First-principles data

| Formula | System | Method | Remark | Distance from Ir to its nearest atom [Å] |
|---|---|---|---|---|
| an extra Ir atom in amorphous Zr2Al2O7 | charge +2, mean over cells' lowest sites | r²SCAN | this method missed its lab check; a learned potential made the glass | 1.96 |